- Fe₃CoSi₈ (No. 12): r2SCAN meta-GGA magnetic moment 0.08 μB per atom
- alpha-cristobalite silicon(IV) oxide: r2SCAN meta-GGA magnetic moment 0.00 μB per atom
- CaCu₂O₄ (No. 88): r²SCAN+U magnetic moment 0.00 μB per atom
- Th₂Ti₂Cu₂O (No. 139): r2SCAN meta-GGA (remark: the magnetic order is undecided) magnetic moment 0.04 μB per atom
- ZnCr₃O₄ (No. 8): r2SCAN meta-GGA magnetic moment 0.00 μB per atom
- LuRu₂Ga (No. 225): r2SCAN meta-GGA magnetic moment 0.00 μB per atom
- AlTe2Br4 (I4/mmm): r²SCAN+rVV10 magnetic moment 0.00 μB per atom
- TiW2B6 (R-3m): r2SCAN meta-GGA magnetic moment 0.00 μB per atom
- HfGe (Cmcm): r2SCAN meta-GGA magnetic moment 0.00 μB per atom
- Ti₂ReN (No. 166): r2SCAN meta-GGA magnetic moment 0.00 μB per atom
- TaNbCH (No. 156): r2SCAN meta-GGA magnetic moment 0.00 μB per atom
- Hf₄AlC₃ (No. 194): r2SCAN meta-GGA magnetic moment 0.00 μB per atom
- CsK2YNb2O8 (P3m1): r2SCAN meta-GGA magnetic moment 0.00 μB per atom
- Al₂Si₈C₉O (No. 8): r²SCAN+rVV10 magnetic moment 0.00 μB per atom
- W₉Re (No. 123): r2SCAN meta-GGA magnetic moment 0.00 μB per atom
- Ti₃Si₂ (No. 127): r2SCAN meta-GGA magnetic moment 0.00 μB per atom
- Ti₇SnO (No. 156): r2SCAN meta-GGA magnetic moment 0.00 μB per atom
- Hf3N2 (Immm): r²SCAN+rVV10 magnetic moment 0.00 μB per atom
- Na3Zn2Al3S8 (P-4): r2SCAN meta-GGA magnetic moment 0.00 μB per atom
- Sc2NbWC3H (R-3m): r2SCAN meta-GGA magnetic moment 0.00 μB per atom
- Ca4Pd3Pt (P4/mmm): r2SCAN meta-GGA magnetic moment 0.00 μB per atom
- Lu₂Zr₄Ga₃N₃ (No. 63): r2SCAN meta-GGA magnetic moment 0.00 μB per atom
- olivine cadmium orthogermanate: r2SCAN meta-GGA magnetic moment 0.00 μB per atom
- boron subphosphide (No. 166): r²SCAN+rVV10 magnetic moment 0.00 μB per atom